First-principles data

We ran AK13 on ZrCdK2O4 (I-4) and found that its calculated band gap is 4.9 eV.
When LiPd7 (Fm-3m) is calculated with HISS+SOC, the calculated band gap is 0.0 eV.
We ran rVV10 on HRhSe2 (Pmn21) (in the unit cell of HRhS2) and found that its calculated band gap is 0.0 eV.
Experimentally, Al0.5In0.5N (alloy, wurtzite, P63mc) has an optical gap of 2.56 eV (film, sputtered on sapphire, degenerate n-type 10^20-10^21 cm-3, Burstein-Moss shifted). When InAlN2 (P3m1) (at 2.5 GPa) is calculated with PBEsol, the calculated band gap is 1.0 eV.
Experiment gives SiC (R3m) a band gap of 2.86 eV (21R, exciton energy gap, at 4.2 or 6 K). We ran MS1 on 21R-SiC (R3m) and found that its calculated band gap is 2.3 eV.
We ran TPSS on Mg6GeO8 (Fm-3m) (external pressure of 6 GPa) and found that its calculated band gap is 4.5 eV.
We ran r2SCAN on SrPdSb (P-6m2) (+1% uniaxial strain along [1-100]) and found that its calculated band gap is 0.0 eV.
When AuCuLa10 (I4/mmm) is calculated with rVV10, the calculated band gap is 0.0 eV.
We ran M06-SX on antiperovskite PdCo3N and found that its calculated band gap is 0.0 eV.
When boron monoselenide (BSe) (Fmm2) is calculated with vdW-DF3-opt2, the calculated band gap is 1.8 eV.
We ran HSE06 on Ti5TaC3N3 (P4mm) and found that its calculated band gap is 0.0 eV.
When FrIBrCl (R3m) is calculated with HSE06, the calculated band gap is 3.1 eV.